Compound & Case & Theory & Remark & ¹⁷O C_Q [MHz] \\
\hline
a-InGaZnO$_4$ cooled at a rate of 3 × 10¹² K/s & O atom (bonded to 2 In, 1 Ga and 1 Zn; 3.30 Å from the defect) at an O vacancy (charge 0; the missing O was bonded to 1 In, 1 Ga and 1 Zn; nearest metals In at 1.7 Å, Zn at 2.0 Å, Ga at 2.1 Å, Zn at 2.8 Å and Ga at 3.1 Å) & HSE06 on r2SCAN geometries & such values missed their lab check; a learned potential made the glass; it may ionize in a larger cell & -3.34 \\